Within DFT (r2SCAN), Ag segregant at the Σ3 (111)[11̄0] STGB in bcc Mo (substituting on the most compressed Mo site, one solute atom per 0.69 nm²) (remark: this method missed its lab check) is found to have a ΔE_seg (bulk Mo substitutional reference, negative = exothermic segregation) of -0.64 eV.
Within DFT (r2SCAN), P at the coincidence boundary between Mo (110) and TiN (001) (substituting for Mo 1.5 Å from the interface plane, one solute atom per 0.84 nm², matched at 12:10 surface cells, rotated by 26.2°, TiN strained by -1.9% and -4.1%) (remark: not checked against measurements; an idealized interface, with no sites tried inside the TiN; the solute relaxes over 1 Å off that site) is found to have a ΔE_seg (bulk Mo substitutional reference, negative = exothermic segregation) of -1.44 eV.
Within DFT (r2SCAN), Ta impurity at the coincidence interface of (110)-oriented Mo and (0001)-oriented Ru (substituting on the most compressed Mo site, one solute atom per 1.05 nm², matched at 15:16 surface cells, rotated by 24.7°, Ru strained by 3% and 0.9%) (remark: not checked against measurements; an idealized interface, with no sites tried inside the Ru) is found to have a ΔE_seg (bulk Mo substitutional reference, negative = exothermic segregation) of 0.03 eV.
Sn at the Mo(110)/α-Al₂O₃(0001) coincidence interface with Al-terminated α-Al₂O₃ (one solute atom per 0.77 nm², matched at 11:4 surface cells, rotated by 7.1°, Al2O3 strained by 2.4% and -3.9%) was studied in RPBE (remark: not checked against measurements; an idealized interface, with no sites tried inside the Al2O3; the cell's two interfaces act on each other across the thin layer), where its minimum segregation energy over all sites, relative to a substitutional site in bulk Mo (negative if bound) equals -1.13 eV.
Nb at the coincidence-site interface formed by Mo(110) and 3C-SiC(111) with Si termination (one solute atom per 0.84 nm², matched at 6:5 surface cells, rotated by 19.5°, SiC strained by 2.3% and 0.2%) was studied in DFT (r2SCAN) (remark: not checked against measurements; an idealized interface, with no sites tried inside the SiC), where its minimum segregation energy over all sites, relative to a substitutional site in bulk Mo (negative if bound) equals -0.30 eV.
Ta at the Mo(110)/α-quartz SiO₂(0001) coincidence interface with O-terminated SiO₂ (substituting on the most open Mo site, one solute atom per 1.19 nm², matched at 17:6 surface cells, rotated by 4.7°, SiO2 strained by -0.9% and -4.3%) was studied in DFT (r2SCAN) (remark: not checked against measurements; an idealized interface, with no sites tried inside the SiO2; the partner has distorted), where its ΔE_seg (bulk Mo substitutional reference, negative = exothermic segregation) equals 0.00 eV.
Ti at the Mo(110)/bcc Ta(110) coincidence interface (one solute atom per 0.63 nm², matched at 9:8 surface cells, rotated by 19.5°, Ta strained by 1.1% and 1.1%) was studied in RPBE (remark: not checked against measurements; an idealized interface, with no sites tried inside the Ta; an atom of the conductor has entered the other material), where its minimum segregation energy over all sites, relative to a substitutional site in bulk Mo (negative if bound) equals 0.12 eV.
Ru at the Mo/β-Si₃N₄ coincidence phase boundary, (110) plane of Mo against (0001) plane of β-Si₃N₄ (substituting for Mo 1.0 Å from the interface plane, one solute atom per 1.05 nm², matched at 15:2 surface cells, rotated by 19.5°, Si3N4 strained by 3.6% and 1.5%) was studied in DFT (r2SCAN) (remark: not checked against measurements; an idealized interface, with no sites tried inside the Si3N4), where its ΔE_seg (bulk Mo substitutional reference, negative = exothermic segregation) equals -0.77 eV.